First-principles data

Hf<sub>3</sub>Ge<sub>2</sub> (110)/CsS (011) stack, lattice match 2
functional: r2SCAN+rVV10
shortest distance across: 2.49 Å